Compound; Symmetry; System; Theory; Result
Rb2PbZnF6; Fm-3m; fluorine-site oxygen (O_{F}), 1 in 24; SevenNet-0+D3(BJ) (machine-learned potential); ΔE_sub 2.74 eV
Rb2SiH5F(100); I4mm; 11.4 Å film; DFT (r2SCAN); surface energy per unit area 0.22 J/m^2